r2SCAN+rVV10 gives CdV2O5Cl2 [C2/m, monoclinic] a volume of 16 Å³ per atom.